DFT results

| crystal | space group | case | method | remark | result |
|---|---|---|---|---|---|
| elpasolite FeNaK2F6 | - | neutral sodium vacancy, relative to the pure elements, supercell of 40 atoms | DFT-r2SCAN | doubtful | E_form 5.67 eV |
| (0 0 1)-oriented NbNa3Se4 surface | I-43m | film thickness 11.0 Å | DFT-HSE06 | - | calculated Eg 2.22 eV |
| Mn8Si | I4/mmm | - | SevenNet-l3i5 (machine-learned potential) | without LO-TO splitting | top zone-centre optical mode 324 1/cm |
| ordered In0.5Ga0.5Se | P3m1 | 2D sheet, 1-layer | rev-vdW-DF2 | - | calculated Eg 1.48 eV |
| Au2RuZr | P4/mmm | - | DFT-PBEsol | doubtful | density of states N(E) averaged over approximately EF ± 0.4 eV 0.230 states/eV per atom |
| (1 0 0)-oriented β-potassium tetrahydroborate surface | - | film thickness 7.0 Å | LAK | - | VBM depth below vacuum 6.72 eV |
| (0 0 1)-oriented RuGeSi surface | P4/nmm | film thickness 16.1 Å | DFT-HSE06 | - | calculated Eg 0.00 eV |
| BTO (BaTiO3) | C222_1 | lutetium dopant on a barium site (site 1 of 2), 1/6 substitution | DFT-r2SCAN | doubtful: the moment doesn't fit the electron count, so bands are partly filled on this k-mesh | cell spin magnetic moment 0.898 Bohr magnetons; largest atomic spin magnetic moment 0.183 Bohr magnetons |
| In2Ag2GeO6 | C2/m | - | DFT-PBEsol | - | me* 0.40 m0 |
| wurtzite magnesium selenide | P6_3mc | hafnium dopant on a magnesium site, 1/24 substitution | DFT-PBEsol | - | substitution energy 3.04 eV |
| (1 1 0)-oriented ordered In0.5Ga0.5Bi surface | I-42d | film thickness 4.6 Å | DFT-HSE06 | - | VBM depth below vacuum 4.70 eV |
| V2Pd | Fd-3m | neutral H interstitial, 24-atom cell | DFT-r2SCAN | - | maximum displacement of a host atom from its unrelaxed position 0.135 Å |
| MoRh4Pt4 | I4/mmm | - | DFT (LDA) | - | calculated Eg 0.00 eV |
| 3R graphite (carbon) | - | substitutional germanium, 1/50 substitution | PET-OMat-S (machine-learned potential) | doubtful: it includes the strain energy of another functional's geometry | substitution energy 5.71 eV |
| BiNb3 | Pm-3n | aluminum dopant on a bismuth site, 1/8 substitution | BEEF-vdW | - | density of states N(E) averaged over approximately EF ± 0.4 eV 0.932 states/eV per atom |
| CaMg11Pd | C2/m | - | PET-OMAD-S (machine-learned potential) | - | isotropic shear modulus μ (Hill approximation) 21.43 GPa; Hill-averaged Young's modulus 54.39 GPa; Poisson's ratio from the Hill-averaged bulk and shear moduli 0.269 |
| Mo5Hf5Ge6 | P321 | aluminum dopant on a germanium site (next to 2 Ge, 5 Hf and 4 Mo), 1/12 substitution | DFT-HSE06 | doubtful: the average over energy may be far from the value at the Fermi level itself, and can even change the other way | density of states N(E) averaged over approximately EF ± 0.4 eV 0.446 states/eV per atom |
| Ti2NbZn | I4/mmm | neutral N interstitial, 36-atom cell, from the pure elements | WC | doubtful: it includes the strain energy of another functional's geometry | E_form -3.38 eV |
| Ga2PSb | Cm | (010) surface, 4.1 Å film | PBEsol+D3(BJ) | - | electron affinity χ 3.58 eV |
| SnTaSSe3 | P3m1 | chlorine dopant on a sulfur site, 1/4 substitution | DFT (LDA) | doubtful: the average over energy may be far from the value at the Fermi level itself, and can even change the other way | density of states N(E) averaged over approximately EF ± 0.4 eV 0.328 states/eV per atom |
| Y2PTe | R-3m | neutral Y interstitial, 28-atom cell, from the pure elements | PET-MAD-S 1.6 (machine-learned potential) | - | E_form 4.51 eV |
| (10-10)-oriented AlCrTaC surface | P6_3mc | film thickness 10.3 Å | PBEsol+DMFT | - | highest long-lived on-site d-electron moment in the paramagnetic (PM) phase 3.091 Bohr magnetons; largest instantaneous d-shell magnetic moment 3.439 Bohr magnetons |
| ordered Ga0.8Al0.2Sb | I-4 | neutral aluminum-on-antimony antisite defect (next to 4 Ga), relative to the pure elements, supercell of 30 atoms | DFT-PBEsol | doubtful | E_form 1.53 eV |
| Sn2Zn2La3 | Immm | neutral lanthanum vacancy (7-fold site), cell size N_atoms = 35 | DFT-r2SCAN | - | density of states N(E) averaged over approximately EF ± 0.4 eV 0.719 states/eV per atom |
| Mo4TaSi3 | C2/c | neutral molybdenum vacancy, cell size N_atoms = 32 | DFT-r2SCAN | - | density of states N(E) averaged over approximately EF ± 0.4 eV 0.594 states/eV per atom |
| V6Mo2Mn | C2/m | - | DFT-PBEsol | - | average volume per atom 13.1 Å^3/atom |
| (1 1 0)-oriented Ga3NiCo2 surface | P4/mmm | film thickness 5.9 Å | HISS | - | density of states N(E) averaged over approximately EF ± 0.2 eV 0.245 states/eV per atom |
| Al2CaSi2 | P6_3/mmc | neutral silicon vacancy, cell size N_atoms = 30 | DFT (LDA) | - | density of states N(E) averaged over approximately EF ± 0.4 eV 0.256 states/eV per atom |
| Ta3Nb4Co6 | R-3m | (10-11) surface, 4.2 Å film | PET-OMat-S (machine-learned potential) | - | surface energy per unit area 2.63 J m-2 |
| (0 1 0)-oriented ZnCd2SeTe2 surface | Cm | film thickness 8.8 Å | r2SCAN-L | doubtful: it includes the strain energy of another functional's geometry | surface energy per unit area 0.27 J m-2 |
| (0 1 0)-oriented Ir2YB2 surface | Fddd | film thickness 9.2 Å | DFT-r2SCAN | - | density of states N(E) averaged over approximately EF ± 0.2 eV 0.396 states/eV per atom |
| Pd4Pt3Hf | C2/m | tantalum dopant on a hafnium site, 1/4 substitution | HSE12 | - | density of states N(E) averaged over approximately EF ± 0.4 eV 0.413 states/eV per atom |